Simulation summary

low quartz (silicon(IV) oxide), complex of an As-for-Si substitution and an Al-for-Si substitution (As_Si–Al_Si), lowest-energy configuration for each charge state; DD-r2SCAN (remark: not checked against measurements); relaxation volume for q = +1, EF at the VBM 2.2 Å³; V_rel (q = +1, EF = CBM) 22.9 Å³
monoclinic hafnium(IV) oxide, complex of a Nb-for-Hf substitution and an In-for-Hf substitution (Nb_Hf–In_Hf), N↑ − N↓ equivalent to 1 μB at q = -1 and 2 μB at q = -2, higher-lying local minimum at q = -1; r2SCAN + one-dimensional multiphonon theory with HSE06 coupling (remark: the pair isn't bound at some charges; such values missed their lab check badly, and real capture can be far faster); electron trapping cross-section at 300 K, direct multiphonon mechanism, trap charge -1 before capture 1.8e-17 cm²
Mo_Al near the amorphous Al2O3/MoS2 monolayer heterointerface, 5.0 Å from interface 1 in a-Al2O3, coordinated by 4 O; HISS (remark: one site in one model; includes a wider rearrangement of the stack; not converged with the cell's size; the same calculation in HSE06 missed its lab check); effective correlation energy U for defect charge q = +2 1.41 eV
4H-SiC (space group P63mc), vanadium (V, which isn't a vacancy) on Si's site next to a vacancy of C, on the hexagonal site of C and the hexagonal site of Si, net spin 0 μB at charge -1 and 1 μB at charge -2, in a metastable form at charge -2; hybrid DFT (HSE06); ΔQ (-1/-2) 0.76 amu^½ Å; largest atomic displacement between the -1 and -2 charge states 0.07 Å
gas-phase reaction SiHF2N(CH3)2 + HF → SiF3N(CH3)2 + H2; PBE0-D3(BJ)//ωB97X-D3(BJ); ΔH of reaction at 298 K -134.3 kJ/mol
zircon-type ZrSiO4, Re-for-Si substitution (Re_Si); DD-RSH-CAM (remark: spin-orbit coupling matters here, and is left out; less sure for a partly filled d or f shell); ε(+2/+3) − Ev 2.34 eV; Ec − ε(+2/+3) 5.65 eV; ε(+1/+2) − Ev 3.11 eV; Ec − ε(+1/+2) 4.89 eV; ε(0/+1) − Ev 4.49 eV; donor ionization energy (0/+1) 3.51 eV
amorphous In-Zn mixed oxide with a molar In-to-Zn ratio of 2:1, O atom (bonded to 4 In; 3.51 Å from the defect) at an O vacancy holding two H (charge +2; as one H on metal and a hydroxyl; the missing O was bonded to 2 In and 2 Zn; nearest metals Zn at 2.2 Å, In at 2.2 Å, Zn at 2.3 Å, In at 2.6 Å and In at 2.9 Å); LAK on r2SCAN geometries (remark: such values missed their lab check; a learned potential made the glass; includes a lasting rearrangement of the glass); ¹⁷O quadrupolar coupling constant C_Q 1.74 MHz
initially clean Si(100)-p(2×2) (asymmetric dimers) with 10.2 Cl/nm² added, recoil ejection of Si from the surface, kick along the outward normal to the Si atom and not to its ligands, which has 1 Si-Si and 3 Si-Cl bonds to the surface or its ligands and lies 1.03 Å below the highest atom, 1.18 nm² cell at 0 K, one trajectory after a recoil of 4.316 eV, the departing fragment being the kicked atoms with any ligands that hung on them, less any that have broken away; r2SCAN molecular dynamics; restoring (binding) force on the ejecting fragment at 50.89 fs -0.17 eV/Å
a-Al2O3 on a-InGaZn4O7, added N atom (bonded to 4 Al at 1.84 to 1.86 Å; 2.1 Å into the amorphous Al2O3 from the interface) at an O vacancy with 2 N in place of 2 O beside it (charge 0; 0.7 Å into the amorphous Al2O3 from the interface) in a stack; PBEsol ΔSCF on HSE06 geometries (remark: atoms' shifts narrowly missed their lab check; one small model of the interface; includes a wider rearrangement of the stack; atoms move off their sites); core-level N 1s binding energy (on a scale that puts the mean O 1s line of the amorphous Al2O3 at 531 eV, calibrated to one measured line of each element) 396.59 eV
the aqueous cleavage of the Si-N bond of Si(OSiH3)(NH2)2-NHSiH3 (a cluster model of silicon oxynitride) by HF2⁻ with NH4⁺, 3 further explicit waters, etchant at 1 mol/L, its parts already together, associative path; LC-ωPBE-D3(BJ)/SMD//B3LYP-D4 (remark: this method missed its lab check); Gibbs free energy of the reactant complex relative to the separated reactants at 25 °C 19.9 kJ/mol; ΔG of TS1 for Si-F bond formation at 25 °C with respect to the separate reactants 22.2 kJ/mol; Gibbs energy change from the separated reactants to the first intermediate (adduct) at 25 °C -35.4 kJ/mol; free energy at 25 °C of the second activated complex (2 hydrogen transfers) relative to the sum of the individual reactant free energies -5.0 kJ/mol; relative Gibbs energy of the adduct INT2 (25 °C, separated reactants as zero) -30.2 kJ/mol; G(TS3, Si-F forming) − G(separated reactants) at 25 °C -5.8 kJ/mol
tetragonal germanium(IV) oxide, Ga-for-Ge substitution (Ga_Ge), charge 0, spin 1/2, about Cs symmetry, nucleus: Ge with 6 O at 1.83 to 2.00 Å, 2.0 Å from the atom with the most spin; DD-PBE0 on HSE06 geometries; N↑ − N↓ in the atom's Voronoi cell -0.008 electrons
monoclinic zirconium(IV) oxide (space group P2_1/c), complex of an Y-for-Zr substitution and a N-for-O substitution (Y_Zr–N_O), charge -1, spin 1/2, on the O site with 4 Zr at a mean 2.21 Å, about C1 symmetry, nucleus: O with 3 Zr at 2.05 to 2.17 Å, 2.85 Å from the atom with the most spin; r2SCAN on HSE06 geometries (remark: this charge is never the stable one; in a test radical the isotropic part was over 25% off the all-electron value); a_iso(¹⁷O) -8.20 MHz; anisotropic ¹⁷O hyperfine coupling constant b (A∥ = a + 2b) -5.45 MHz
Hf_Si near the interface of amorphous SiO2 capped with orthorhombic Hf0.5Zr0.5O2(100), 6.0 Å into the amorphous SiO2 from interface 2, at a site bonded to 4 O, Fermi level at the VBM of orthorhombic Hf0.5Zr0.5O2, against hcp Hf and Si; HISS (remark: one site in one model; a hybrid's energy for a metal is a doubtful reference; not checked against measurements); defect formation energy in charge state 0 -0.17 eV
AlN(10-10)-supported Nb_3 cluster (bare support), unreacted on the surface; rev-vdW-DF2 (remark: the same calculation in r2SCAN+rVV10 missed its lab check; the flat form isn't level); energy difference between heaped or upright and flat-lying structures (former minus latter) 1.48 eV
bare TiN(100), band of the rock of CH3 bonded to Si (mixed with the antisymmetric Si-C stretch of CH3 bonded to Si; the 2nd highest in wavenumber of 3 such; one mode per cell) at the reacting site after the step SiMe3Cl → SiMe3* + Cl*, 1.2 nm² cell; rev-vdW-DF2 (remark: not checked against measurements; the product may have lower forms); infrared intensity I⊥ (per cell, field perpendicular to the surface plane) 1.2 km/mol
ScAl (space group Pm-3m), complex of a vacant Sc site and interstitial O (Va_Sc–O_i); RPBE + defect scattering theory (remark: not checked against measurements; may not be converged with the cell's size); specific residual resistivity (dilute limit) 21.6 μΩ cm per at.%
N2O adsorbed on Ru(0001) with a precoverage of 5.9 CH3 nm⁻², supercell area of 1.02 nm²; RPBE//rev-vdW-DF2 (remark: the same calculation in rev-vdW-DF2 missed its lab check on clean surfaces; an adsorbed state may be short-lived); adsorption energy difference from the bare surface (positive if weaker) -0.01 eV
clean AlAs(110), reaction Te (adatom) + As (top layer) → Te (top layer) + As (adatom) (incorporation of an adatom), 1.36 nm² cell; r2SCAN+rVV10; change in the cell's outward dipole (with Te in the top layer, and the As atom that it displaced as an adatom nearby, from the slab with Te as an adatom) -0.07 e Å
β-Si3N4(0001) (clean, reconstructed surface), one impact of a neutral 50 eV Ar atom, incident at 75° from the normal, on a line that passes 0.98 Å from N at the top and 1.38 Å from Si 0.6 Å below the top, slab at 0 K, depths below the host's highest atom, negative above it; r2SCAN molecular dynamics (remark: one trajectory, not a mean); potential energy gained by the system at time 0.8 fs 0.00 eV; potential energy gained by the system at time 5 fs 0.01 eV; potential energy gained by the system at time 9.2 fs 0.03 eV; potential energy gained by the system at time 13.4 fs 0.02 eV; potential energy gained by the system at time 17.6 fs 0.02 eV; potential energy gained by the system at time 21.8 fs 0.08 eV
amorphous In2O3, In atom (bonded to 6 O at 2.13 to 2.32 Å), pristine structure from quench run 6; r2SCAN with semicore states (remark: such values missed their lab check, which had only other elements; a learned potential made the glass); QCC C_Q for In-115 117 MHz
adsorbate-free β-phase Mo2N(001), ordered monolayer of the carboxylic acid C9H18O2 (R-COOH → RCOO* + ½ H2, R = octyl), 5.54 × 10¹⁴ molecules/cm², 1 per cell; rev-vdW-DF2 (remark: this kind of calculation missed its lab check; r2SCAN+rVV10's magnetism here may be an artefact; such changes were mostly too negative); work function difference (coated minus uncoated) -1.03 eV
Ni(dmap)2 adsorbed on Ni/Si-terminated NiSi(111) precovered with 2.6 H per nm², 1.54 nm² cell, dmap: 1-dimethylamino-2-propoxide; rev-vdW-DF2 (remark: this method missed its lab check on clean surfaces; an adsorbed state may be short-lived); adsorption energy difference from the bare surface (positive if weaker) 0.73 eV
corundum (aluminum(III) oxide), complex of a Mg-for-Al substitution and a Ca-for-Al substitution (Mg_Al–Ca_Al), lowest-energy configuration for each charge state; DD-r2SCAN (remark: the supercell may bias an open shell's anisotropy; not checked against measurements); P_min (q = -1, EF at VBM), lowest principal value of the elastic dipole tensor Pij (P > 0 for expansion) 17.6 eV; intermediate principal value of the force dipole tensor (elastic dipole, positive for dilation of the crystal) in the -1 charge state, EF at the valence band top 30.1 eV; largest elastic dipole eigenvalue at charge -1, Fermi energy at the valence-band maximum (positive if the lattice expands) 37.1 eV
rutile tin(IV) oxide, Al-for-Sn substitution (Al_Sn), spin magnetic moments of 2 and 1 μB in charge states +1 and 0, respectively; HISS + one-dimensional multiphonon theory with HSE06 coupling (remark: such values missed their lab check badly, and real capture can be far faster); direct nonradiative multiphonon hole capture cross section at T = 300 K, initial charge state 0 3.7e-15 cm²
gaseous W(PF3)4⁺, doublet, cation of: tetrakis(trifluorophosphine)tungsten; ωB97X-D3(BJ); min. W-P distance (centre to ligand) 2.299 Å; maximum W–P distance (central atom to ligand) 2.389 Å; smallest angle subtended at tungsten by two bonded phosphorus atoms 86 °; largest P–W–P bond angle 178 °
reaction Co(tmeda)Cl2(g) + H2O2(g) → Co(s) + tmeda(g) + O2(g) + 2 HCl(g), tmeda: tetramethylethylenediamine; rev-vdW-DF2 (remark: this method missed its lab check, putting depositions too far uphill); electronic energy change of the reaction, ΔE 2.01 eV; Gibbs free energy of reaction at 200 °C and 1 bar partial pressure of each gas 0.43 eV; Gibbs free energy of reaction at 300 °C and 1 bar partial pressure of each gas 0.16 eV; Gibbs free energy of reaction at 400 °C and 1 bar partial pressure of each gas -0.10 eV
In at the coincidence interface of Cu(001) with TiN(001), one solute atom per 0.83 nm², matched at 13:9 surface cells, rotated by 33.7°, TiN strained by 1.5% and 1.5%; DFT (r2SCAN) (remark: not checked against measurements; an idealized interface, with no sites tried inside the TiN); fracture-surface segregation energy of a solute in Cu, from a bulk substitutional site to the Cu fracture surface, negative if bound -1.46 eV
elemental tantalum (space group Im-3m), randomly placed W atoms on Ta sites, N_defects/N_sites = 12.0/100; DFT (PBEsol); closest W···W contact 2.75 Å; smallest separation between any tungsten atom and its nearest tantalum neighbour 2.75 Å; closest Ta···Ta contact 2.78 Å
wurtzite zinc monoxide (space group P6_3mc), complex of a vacant O site and an Ag-for-Zn substitution (Va_O–Ag_Zn), spin magnetic moments of 1 and 0 μB in charge states 0 and -1, respectively; hybrid DFT (HSE06) (remark: one charge is never the lowest (negative U); from an extrapolated curve; such barriers missed their lab check, and real ones can be far lower); hole capture barrier Eb (classical, CCD, initial charge state q = -1) 0.35 eV
bare Cu(110) surface, reaction SiH2Cl2 → SiH2Cl* + Cl* (dissociative adsorption), 1.08 nm² supercell; rev-vdW-DF2//r2SCAN+rVV10 (remark: r2SCAN+rVV10 missed its lab check on barriers; a lower path may exist); activation barrier from the adsorbed state 0.03 eV; ΔE‡ measured from the infinitely separated reactants -0.73 eV; overall reaction barrier, maximum energy rise from any state to a subsequent state 0.03 eV
antipolar orthorhombic (Pbca) HfO2 with N on 3.12% of the anion sites and H on 3.12% of the anion sites, no external stress, supercell composition Hf32O60N2H2; HSE06 on r2SCAN+rVV10 geometries (remark: not checked against measurements); calculated band gap (counting any defect levels) 5.2 eV
a 6-layer stack of WSe2 in AbA CaC BcB CaC AbA BcB stacking, sites lettered from the bottom, anions in capitals; rev-vdW-DF2 with spin-orbit coupling (remark: not checked against measurements); avg. ESP at layer 2 atoms minus avg. ESP at layer 1 atoms (bottom-up numbering) 61.5 mV; avg. ESP at layer 3 atoms minus avg. ESP at layer 2 atoms (bottom-up numbering) 51.7 mV; avg. ESP at layer 4 atoms minus avg. ESP at layer 3 atoms (bottom-up numbering) -51.5 mV; avg. ESP at layer 5 atoms minus avg. ESP at layer 4 atoms (bottom-up numbering) -53.3 mV; avg. ESP at layer 6 atoms minus avg. ESP at layer 5 atoms (bottom-up numbering) -61.5 mV